monoclinic hafnium oxide, Ta at an interstitial site (Ta_i), charge 0, spin 1/2, about C1 symmetry, nucleus: Hf with 7 O at 2.12 to 2.26 Å and 1 Ta at 2.64 Å, 2.64 Å from the atom with the most spin by HSE06 => Voronoi spin population of the atom 0.203 electrons, s-orbital spin population in the atom's PAW sphere 0.003 electrons, p-orbital spin population in the atom's PAW sphere 0.006 electrons, d-orbital spin population in the atom's PAW sphere 0.156 electrons
amorphous In-Zn oxide (In:Zn = 1:3), O atom (bonded to 2 In and 2 Zn; to 1 In and 3 Zn without the defect; 2.68 Å from the defect) at an O vacancy (charge +2; the missing O was bonded to 1 In and 3 Zn; nearest metals Zn at 2.1 Å, In at 2.2 Å, Zn at 2.3 Å, Zn at 2.4 Å and In at 3.4 Å) by LAK on r2SCAN geometries (remark: such values missed their lab check; a learned potential made the glass; includes a lasting rearrangement of the glass; the sign means little, as η is near 1) => ¹⁷O NMR quadrupolar coupling parameter C_Q 2.69 MHz
bare Ru(0001), band of the C-H stretch of CH3 bonded to Ru and Si (the 3rd highest in wavenumber of 3 such; one mode per cell) at the reacting site before the step Cl* + SiMe3* → SiMe3Cl (earlier: SiMe3Cl dissociates at its bond to Cl), 1.0 nm² cell by PBEsol => average length of the stretching bonds 1.157 angstrom
product complex of the vapor-phase ligand redistribution IrCl(CO)3 + Al(CH3)3 → Ir(CH3)(CO)3 + Al(CH3)2Cl, spin singlet by ωB97X-D3(BJ) => r_Ir–Cl (bond cleaved in the reaction) 3.64 angstrom, MBO of the Ir–Cl bond that breaks in the reaction 0.03, r_Al–C (bond cleaved in the reaction) 3.62 angstrom, MBO of the Al–C bond that breaks in the reaction 0.00, iridium–carbon distance for the bond that the reaction forms 2.12 angstrom, Mayer bond order of the Ir–C bond formed in the reaction 0.87
alpha-silicon nitride, Bi substituting for Si (BiSi), at the 6c position, 4 × N at ⟨d⟩ = 1.74 Å by HSE06 => shortest Bi–N separation, defect charge -5 2.41 angstrom, off-centre displacement of the Bi atom at charge -5 1.97 angstrom
amorphous SiO2 with 4.1 OH per nm², etch step (*O)3SiF + FNO(g) → (*O)2SiF2 + *ONO (FNO breaking the Si-O back bond), at the Si that starts bonded to F at 1.58, O at 1.60, O at 1.61 and O at 1.63 Å, whose 1.60 Å bond breaks, 1.45 nm² cell by HSE06-D3(BJ)//r2SCAN+rVV10 with a CCSD(T) cluster correction (remark: not checked against measurements; one patch of a glass that a learned potential made; one site of one small amorphous model; the reference surface relaxed to a lower form; the surface is metastable, as it has a lower form) => reactant adsorption energy (negative if bound) -0.40 eV, ΔE (separated reactants → product) 0.05 eV
unsupported 8-cation-layer Hf0.5Zr0.5O2 (100) slab cleaved from the tetragonal P42/nmc phase, alternating Hf/Zr planes, NH replacing O at a coverage of 3 per 37 Å² per side, indexed to a 3.6 × 3.6 × 5.2 Å cell by PBEsol on r2SCAN+rVV10 geometries (remark: not checked against measurements) => bulk energy of the parent phase with respect to monoclinic P21/c bulk 106.7 meV per cation
SiH3SiH2SiH2 on (010)-oriented ScSi with a mixed Sc/Si terminating layer (crystal axes chosen so that c < a < b) by optB88-vdW//rev-vdW-DF2 (remark: the same calculation in rev-vdW-DF2 missed its lab check; the program warned about an electronic state) => formation energy (reference species: SiH4(g), H2(g)) -1.98 eV
Hf0.5Zr0.5O2 (polar orthorhombic, No. 29) doped with Lu and Nb on 12.5% and 12.5% of the cation sites respectively, mechanically free, single Hf12Zr12Lu4Nb4O64 SQS, monodomain, long axis as 1, polarization as 3, sign of P taken from the fluorite reference by r2SCAN+rVV10 => clamped-ion piezoelectric constant e33 0.64 C/m2, internal-strain contribution to the piezoelectric constant e33 -2.26 C/m2, clamped-ion C33 431 GPa
the gas-phase dissociative ionization e⁻ + SiMe3(OEt) → SiMe2(OEt) + CH3⁺ + 2 e⁻ by B2GP-PLYP-D3(BJ)//ωB97X-D3(BJ) (remark: not checked against measurements) => thermochemical threshold at 0 K 13.66 eV
the aqueous cleavage of the Si-H bond of Si(SiH3)3-H (a cluster model of silicon) by NH2O⁻, 3 further explicit waters, etchant at 1 mol/L, associative path by ωB97M-V/C-PCM//B3LYP-D4 (remark: this method missed its lab check) => ΔG‡ at 25 °C (maximum rise in G from the reactants or any prior minimum) 75.4 kJ/mol, base-10 logarithm of the per-bond Eyring rate in s⁻¹ at 25 °C and an etchant concentration of 1 mol L⁻¹ -0.4
δ-ZnCl2(100), ligand transfer Cl* + Al(CH3)3 → CH3* + AlCl(CH3)2, which hands CH3 to a top Zn atom (originally bonded to 4 Cl), 1.82 nm² cell by transition-state theory on RPBE//r2SCAN+rVV10 (remark: r2SCAN+rVV10 missed its lab check on barriers; the products lie above the transition state) => log10 of the rate per empty site in s⁻¹ for gas-phase reactant at 1 Torr crossing the barrier at 150 °C -14.2, log10 of the rate per empty site in s⁻¹ for gas-phase reactant at 1 Torr crossing the barrier at 250 °C -11.6, log10 of the rate per empty site in s⁻¹ for gas-phase reactant at 1 Torr crossing the barrier at 350 °C -9.9